1. a-Ca0.7Y0.3O1.15/4H-SiC stack: r2SCAN with hybrid band edges (remark: a learned potential made the glass; this method failed a lab check: barrier for electrons) conduction band offset (Ca0.7Y0.3O1.15 relative to 4H-SiC) -0.983 eV
2. Ba0.5Ca0.5Sn0.5Ti0.5O3/La0.5Y0.5ScO3 on SrHf0.25Ti0.75O3(001): a dielectric-dependent hybrid with spin–orbit coupling (remark: this method failed a lab check: barrier for electrons) conduction band offset (La0.5Y0.5ScO3 relative to Ba0.5Ca0.5Sn0.5Ti0.5O3) 1.796 eV
3. Ga0.0625Al0.9375As–Ga0.25Al0.75As heterointerface, strained to GaAs (001): HSE06 with spin–orbit coupling conduction band offset (Ga0.25Al0.75As relative to Ga0.0625Al0.9375As) 0.105 eV, valence band offset (Ga0.0625Al0.9375As relative to Ga0.25Al0.75As) -0.113 eV, calculated Eg(Al0.9375Ga0.0625As) 1.968 eV, calculated Eg(Al0.75Ga0.25As) 1.961 eV
4. I-42d CdGeAs2(100) on an I-42d MgSiAs2(001) substrate, coincidence cell 3: r2SCAN+rVV10 work of separation per unit interface area 2.06 J m⁻², minimum distance across the interface 2.29 Å, interface dipole -0.38 eV
5. a-Hf2Nd2O7/4H-SiC stack: r2SCAN with hybrid band edges (remark: a learned potential made the glass; 4f levels left out) valence band offset (4H-SiC relative to Hf2Nd2O7) 2.013 eV
6. Fd-3m HfW2(100) on Cmcm ZrSi2(010): r2SCAN+rVV10 work of separation per unit area 5.45 J m⁻², minimum interfacial distance 2.56 Å, work function difference (HfW2 minus ZrSi2) -1.24 eV
7. P4/nbm BaAl2Te4(100) on a P4/nmm NaMgAs(001) substrate: r2SCAN+rVV10 with HSE06 band edges valence band offset (BaAl2Te4 relative to NaMgAs) -2.00 eV, conduction band offset (BaAl2Te4 relative to NaMgAs) -1.74 eV
8. P6/mmm YGa2(0001) on a P21/c NdCuS2(001) substrate: r2SCAN+rVV10 (remark: this method failed a lab check: work of separation) work of separation per unit area 1.89 J m⁻²
9. P43212 ZnP2(001) on a R-3m NaHoS2(10-14) substrate: r2SCAN+rVV10 with HSE06 band edges (remark: 4f levels left out) valence band offset (ZnP2 relative to NaHoS2) 1.11 eV, conduction band offset (ZnP2 relative to NaHoS2) 0.13 eV
10. Co(0001) coating on MgB2(10−11): r2SCAN+rVV10 (remark: this method failed its lab check) interface separation energy 3.61 J m⁻², adhesion work (no more than twice the surface energy of the metal) 3.61 J m⁻², equilibrium contact angle 65 °
11. P-6m2 WN(10-10) on a Pnma BaSi2O5(100) substrate: r2SCAN+rVV10 minimum interfacial distance 3.07 Å, interface dipole 0.54 eV
12. a-Ti0.9Ta0.1O2.05/3C-SiC stack: r2SCAN with hybrid band edges (remark: a learned potential made the glass; this method failed its lab check) conduction band offset (Ti0.9Ta0.1O2.05 relative to 3C-SiC) 0.853 eV, valence band offset (3C-SiC relative to Ti0.9Ta0.1O2.05) 1.579 eV